Simulation summary

Task: estimate the rev-vdW-DF2//r²SCAN+rVV10 result for the reaction BH3(g) → BH2* + H* (dissociative adsorption) at the two atoms of one dimer (bare Ge and bare Ge) on otherwise H-covered Si(001)-2×1 (2.36 nm² cell) (remark: r2SCAN+rVV10 missed its lab check on barriers).
Answer: forward reaction barrier from the adsorbed state 0.08 eV, ETS − E(separated reactants) -1.29 eV and barrier for the reverse reaction 0.27 eV

Task: estimate the r²SCAN on r²SCAN+rVV10 geometries result for the reaction Si-O + HCl → Si-Cl + H-O of one molecule with one Si-O bond in amorphous SiO2 (OH/Si = 1/6, modeled as Si36O75H6) (mean over 3 typical bonds) (remark: barely checked against measurements; the glass is a bond-switching model; probably about 0.2 eV too low, to judge by coupled cluster on molecules; at some sites the attacked bond doesn't fully break).
Answer: transition-state energy above the molecule's lowest state beside the bond 1.85 eV

Task: estimate the HSE06-D3(BJ)//r²SCAN+rVV10 with a ωB97M-V cluster correction result for the reaction Ge-H* + MoO2Cl2 → Ge-MoO2Cl* + HCl (ligand exchange on a hydrogen-ended surface) on H-terminated Ge(100)-(2×1) with one H per dimer atom (1.28 nm² cell) (remark: not checked against measurements).
Answer: forward reaction barrier from the adsorbed state 1.30 eV, ETS − E(separated reactants) 0.67 eV, ΔE‡_rev (adsorbed products) 0.74 eV and overall barrier height, largest energy difference between any state and a later, higher one, counting desorption 1.30 eV

Task: estimate the ωB97M-V//r²SCAN+rVV10 result for the reaction Hf-O-H* + Zr(NMe2)4 → Hf-O-Zr(NMe2)3* + HNMe2 (next cycle's ligand exchange; following O-H* + HfCl4 → O-HfCl3* + HCl and then O-HfCl3* + H2O → O-HfCl2(OH)* + HCl and then O-HfCl2(OH)* + H2O → O-HfCl(OH)2* + HCl and then O-HfCl(OH)2* + H2O → O-Hf(OH)3* + HCl; the grafted Hf is bonded to one O and one OH of the surface) on hydroxylated (101) surface of α-cristobalite SiO2, 4.9 OH nm⁻², all single silanols (1.63 nm² cell) (remark: r2SCAN+rVV10 missed its lab check on barriers).
Answer: forward reaction barrier from the adsorbed state 0.32 eV, ETS − E(separated reactants) -1.99 eV, ΔE‡_rev (adsorbed products) 1.08 eV and overall barrier height, largest energy difference between any state and a later, higher one, counting desorption 1.44 eV